Task: estimate the r2SCAN+rVV10 result for Ag1 K1 Po1 (P4/nmm, No. 129).
Answer: n(K 3p) per atom summed over filled states 6.0, normalized first moment of the occupied K 3p projected density of states about the VBM -14.52 eV, n(Ag 4d) per atom summed over filled states 9.9, normalized first moment of the occupied Ag 4d projected density of states about the VBM -4.03 eV, n(Po 6p) per atom summed over filled states 5.0 and normalized first moment of the occupied Po 6p projected density of states about the VBM -2.06 eV

Task: estimate the r²SCAN result for Na3 S6 Ti1 U2 (C2/m, No. 12).
Answer: n(U 6d) per atom summed over filled states 2.3, n(U 5f) per atom summed over filled states 3.0, occupied U 5f band center relative to the Fermi level -0.95 eV, n(Ti 3d) per atom summed over filled states 2.7, occupied Ti 3d band center relative to the Fermi level -1.96 eV and n(S 3p) per atom summed over filled states 4.7

Q: What does r²SCAN give for Ag1 Ni1 Rh2 Sc4 (R-3m, No. 166)?
A: The n(Sc 3d) per atom summed over filled states is 1.8, the occupied Sc 3d band center relative to the Fermi level is -2.28 eV, the n(Ni 3d) per atom summed over filled states is 8.9, the occupied Ni 3d band center relative to the Fermi level is -2.03 eV, the n(Rh 4d) per atom summed over filled states is 8.4 and the occupied Rh 4d band center relative to the Fermi level is -2.79 eV.

Task: estimate the r²SCAN result for FePt2Be (P4/mmm).
Answer: n(Fe 3d) per atom summed over filled states 6.5, occupied Fe 3d band center relative to the Fermi level -3.38 eV, n(Pt 5d) per atom summed over filled states 9.0 and occupied Pt 5d band center relative to the Fermi level -3.99 eV

Task: estimate the r²SCAN result for Y2ScAlN (P4/mmm).
Answer: n(Y 4d) per atom summed over filled states 2.0, occupied Y 4d band center relative to the Fermi level -2.37 eV, n(Sc 3d) per atom summed over filled states 1.6, occupied Sc 3d band center relative to the Fermi level -2.12 eV, n(Al 3p) per atom summed over filled states 2.6 and occupied Al 3p band center relative to the Fermi level -1.79 eV

Task: estimate the r²SCAN result for SrPd4P2 (P42/mnm).
Answer: n(Pd 4d) per atom summed over filled states 9.3, occupied Pd 4d band center relative to the Fermi level -3.35 eV, n(P 3p) per atom summed over filled states 3.8 and occupied P 3p band center relative to the Fermi level -4.17 eV

Q: What does r²SCAN give for B2 F2 O3 Pb1 (P31m, No. 157)?
A: The n(Pb 6s) per atom summed over filled states is 1.9, the normalized first moment of the occupied Pb 6s projected density of states about the VBM is -4.33 eV, the n(Pb 6p) per atom summed over filled states is 0.8, the normalized first moment of the occupied Pb 6p projected density of states about the VBM is -2.77 eV, the n(B 2p) per atom summed over filled states is 1.0 and the normalized first moment of the occupied B 2p projected density of states about the VBM is -5.57 eV.

Q: What does r2SCAN+rVV10 give for B1 F6 In1 Sr1 (P1, No. 1)?
A: The n(In 5s) per atom summed over filled states is 1.8, the normalized first moment of the occupied In 5s projected density of states about the VBM is -1.17 eV, the n(In 5p) per atom summed over filled states is 0.5, the normalized first moment of the occupied In 5p projected density of states about the VBM is -2.56 eV, the n(B 2p) per atom summed over filled states is 0.8 and the normalized first moment of the occupied B 2p projected density of states about the VBM is -7.97 eV.

Q: What does r2SCAN+U give for Cu2ZnOsO6 (C2/c)?
A: The n(Cu 3d) per atom summed over filled states is 9.5, the normalized first moment of the occupied Cu 3d projected density of states about the VBM is -1.95 eV, the n(Zn 3d) per atom summed over filled states is 9.9, the normalized first moment of the occupied Zn 3d projected density of states about the VBM is -5.01 eV, the n(Os 5d) per atom summed over filled states is 4.9 and the normalized first moment of the occupied Os 5d projected density of states about the VBM is -6.02 eV.

Q: What does r²SCAN give for Ba3 Ga9 Pt2 (Immm, No. 71)?
A: The n(Ba 5p) per atom summed over filled states is 5.9, the occupied Ba 5p band center relative to the Fermi level is -13.86 eV, the n(Pt 5d) per atom summed over filled states is 9.0, the occupied Pt 5d band center relative to the Fermi level is -3.64 eV, the n(Ga 4s) per atom summed over filled states is 1.2 and the occupied Ga 4s band center relative to the Fermi level is -6.31 eV.

Task: estimate the r2SCAN+rVV10 result for Br1 Hg2 I1 S1 (C2/m, No. 12).
Answer: n(Hg 5d) per atom summed over filled states 9.9, normalized first moment of the occupied Hg 5d projected density of states about the VBM -6.33 eV, n(S 3p) per atom summed over filled states 4.8, normalized first moment of the occupied S 3p projected density of states about the VBM -2.43 eV, n(I 5p) per atom summed over filled states 5.5 and normalized first moment of the occupied I 5p projected density of states about the VBM -1.48 eV

Task: estimate the r2SCAN+rVV10 result for As2 Ba3 Pd2 (Immm, No. 71).
Answer: n(As 4p) per atom summed over filled states 4.5 and occupied As 4p band center relative to the Fermi level -2.34 eV

Q: What does r²SCAN give for As1 O1 Th1 Ti1 (P4/nmm, No. 129)?
A: The n(As 4s) per atom summed over filled states is 1.5, the occupied As 4s band center relative to the Fermi level is -11.59 eV, the n(As 4p) per atom summed over filled states is 3.8, the occupied As 4p band center relative to the Fermi level is -3.56 eV, the n(O 2p) per atom summed over filled states is 4.6 and the occupied O 2p band center relative to the Fermi level is -5.90 eV.

Task: estimate the r²SCAN result for C1 Sc3 Si1 (Pm-3m, No. 221).
Answer: n(Sc 3d) per atom summed over filled states 1.8, occupied Sc 3d band center relative to the Fermi level -2.60 eV, n(Si 3p) per atom summed over filled states 3.4, occupied Si 3p band center relative to the Fermi level -2.71 eV, n(C 2p) per atom summed over filled states 3.5 and occupied C 2p band center relative to the Fermi level -3.06 eV

Q: What does r2SCAN+rVV10 give for Ag1 Cl4 Mg1 Tl1 (P21/m, No. 11)?
A: The n(Tl 6s) per atom summed over filled states is 2.0, the normalized first moment of the occupied Tl 6s projected density of states about the VBM is -3.33 eV, the n(Tl 6p) per atom summed over filled states is 0.7, the n(Ag 4d) per atom summed over filled states is 9.9, the normalized first moment of the occupied Ag 4d projected density of states about the VBM is -1.58 eV and the n(Cl 3p) per atom summed over filled states is 5.6.

Q: What does r²SCAN give for BiGaGeO5 (C2/c)?
A: The n(O 2p) per atom summed over filled states is 5.0 and the normalized first moment of the occupied O 2p projected density of states about the VBM is -2.61 eV.

Q: What does r2SCAN+rVV10 give for Hg4 I5 Pa1 (I4/m, No. 87)?
A: The n(Hg 5d) per atom summed over filled states is 10, the normalized first moment of the occupied Hg 5d projected density of states about the VBM is -4.94 eV, the n(Pa 6d) per atom summed over filled states is 2.8, the n(Pa 5f) per atom summed over filled states is 1.7, the normalized first moment of the occupied Pa 5f projected density of states about the VBM is -1.77 eV and the n(I 5p) per atom summed over filled states is 5.1.

Q: What does r²SCAN give for Al5 Rh6 Zr1 (Cmmm, No. 65)?
A: The n(Zr 4d) per atom summed over filled states is 2.9, the occupied Zr 4d band center relative to the Fermi level is -3.89 eV, the n(Rh 4d) per atom summed over filled states is 8.5, the occupied Rh 4d band center relative to the Fermi level is -3.45 eV, the n(Al 3p) per atom summed over filled states is 2.1 and the occupied Al 3p band center relative to the Fermi level is -4.49 eV.

Q: What does r²SCAN give for Ti4NbB6 (Cmmm)?
A: The n(Ti 3d) per atom summed over filled states is 2.8, the occupied Ti 3d band center relative to the Fermi level is -1.82 eV, the n(Nb 4d) per atom summed over filled states is 4.0, the occupied Nb 4d band center relative to the Fermi level is -3.97 eV, the n(B 2p) per atom summed over filled states is 2.6 and the occupied B 2p band center relative to the Fermi level is -4.09 eV.

Q: What does r²SCAN give for F7 I1 Rb2 (C2/c, No. 15)?
A: The n(Rb 4p) per atom summed over filled states is 6.0, the normalized first moment of the occupied Rb 4p projected density of states about the VBM is -7.94 eV, the n(I 5p) per atom summed over filled states is 1.8, the normalized first moment of the occupied I 5p projected density of states about the VBM is -6.24 eV, the n(F 2p) per atom summed over filled states is 5.6 and the normalized first moment of the occupied F 2p projected density of states about the VBM is -2.73 eV.

Task: estimate the r²SCAN result for SrLaPd2Ge4 (Amm2).
Answer: n(La 5d) per atom summed over filled states 2.1, occupied La 5d band center relative to the Fermi level -2.45 eV, n(La 4f) per atom summed over filled states 0.2, occupied La 4f band center relative to the Fermi level -1.73 eV, n(Pd 4d) per atom summed over filled states 9.2 and occupied Pd 4d band center relative to the Fermi level -3.74 eV

Q: What does r²SCAN give for Cu1 Sn3 Sr1 (I4mm, No. 107)?
A: The n(Cu 3d) per atom summed over filled states is 9.7, the occupied Cu 3d band center relative to the Fermi level is -3.67 eV, the n(Sn 5s) per atom summed over filled states is 1.6, the occupied Sn 5s band center relative to the Fermi level is -7.38 eV, the n(Sn 5p) per atom summed over filled states is 2.9 and the occupied Sn 5p band center relative to the Fermi level is -3.16 eV.

Task: estimate the r²SCAN result for Au6 Ga1 In1 Sr2 (C2/m, No. 12).
Answer: n(Au 5d) per atom summed over filled states 9.7, occupied Au 5d band center relative to the Fermi level -4.65 eV, n(In 5s) per atom summed over filled states 1.4, occupied In 5s band center relative to the Fermi level -5.99 eV, n(In 5p) per atom summed over filled states 2.7 and occupied In 5p band center relative to the Fermi level -3.04 eV

Task: estimate the r2SCAN+rVV10 result for Ba7 Fe6 S14 (C2/c, No. 15).
Answer: n(Ba 5p) per atom summed over filled states 6.0, normalized first moment of the occupied Ba 5p projected density of states about the VBM -12.79 eV, n(Fe 3d) per atom summed over filled states 6.4, normalized first moment of the occupied Fe 3d projected density of states about the VBM -3.25 eV, n(S 3p) per atom summed over filled states 5.2 and normalized first moment of the occupied S 3p projected density of states about the VBM -2.69 eV

Task: estimate the r2SCAN+rVV10 result for C16H20N2OS (P-1, No. 2).
Answer: n(C 2p) per atom summed over filled states 2.8, normalized first moment of the occupied C 2p projected density of states about the VBM -4.59 eV, n(H 1s) per atom summed over filled states 0.7, normalized first moment of the occupied H 1s projected density of states about the VBM -4.91 eV, n(O 2p) per atom summed over filled states 4.7 and normalized first moment of the occupied O 2p projected density of states about the VBM -3.21 eV

Task: estimate the r2SCAN+U+rVV10 result for Br6 Cs2 Rb1 V1 (Fm-3m, No. 225).
Answer: n(Br 4p) per atom summed over filled states 5.6 and normalized first moment of the occupied Br 4p projected density of states about the VBM -1.56 eV

Q: What does r²SCAN give for Ca1 Ga1 Pt2 Sc1 (I-4m2, No. 119)?
A: The n(Sc 3d) per atom summed over filled states is 1.8, the occupied Sc 3d band center relative to the Fermi level is -2.78 eV, the n(Pt 5d) per atom summed over filled states is 9.1, the occupied Pt 5d band center relative to the Fermi level is -3.65 eV, the n(Ga 4s) per atom summed over filled states is 1.3 and the occupied Ga 4s band center relative to the Fermi level is -6.76 eV.

Q: What does r²SCAN give for Ca1 F6 Hg1 Tl2 (P-1, No. 2)?
A: The n(Tl 6s) per atom summed over filled states is 1.9, the normalized first moment of the occupied Tl 6s projected density of states about the VBM is -1.94 eV, the n(Tl 6p) per atom summed over filled states is 0.4, the normalized first moment of the occupied Tl 6p projected density of states about the VBM is -2.61 eV, the n(Hg 5d) per atom summed over filled states is 9.9 and the normalized first moment of the occupied Hg 5d projected density of states about the VBM is -3.86 eV.

Task: estimate the r2SCAN+rVV10 result for Ba8 Bi5 Sb1 (I-4, No. 82).
Answer: n(Ba 5p) per atom summed over filled states 6.0, occupied Ba 5p band center relative to the Fermi level -13.33 eV, n(Bi 6s) per atom summed over filled states 1.8, occupied Bi 6s band center relative to the Fermi level -9.38 eV, n(Bi 6p) per atom summed over filled states 4.8 and occupied Bi 6p band center relative to the Fermi level -0.80 eV

Q: What does r²SCAN give for Cr1 Cs2 Cu2 S4 (P42/mcm, No. 132)?
A: The n(S 3p) per atom summed over filled states is 4.9 and the normalized first moment of the occupied S 3p projected density of states about the VBM is -3.59 eV.

Task: estimate the r²SCAN result for Au1 Sn2 Sr2 Zn1 (P-6m2, No. 187).
Answer: n(Au 5d) per atom summed over filled states 9.7, occupied Au 5d band center relative to the Fermi level -4.50 eV, n(Zn 3d) per atom summed over filled states 10, occupied Zn 3d band center relative to the Fermi level -7.30 eV, n(Sn 5s) per atom summed over filled states 1.7 and occupied Sn 5s band center relative to the Fermi level -7.09 eV

Q: What does r²SCAN give for Ba1 Cd1 F7 Sc1 (Cmcm, No. 63)?
A: The n(F 2p) per atom summed over filled states is 5.7 and the normalized first moment of the occupied F 2p projected density of states about the VBM is -1.66 eV.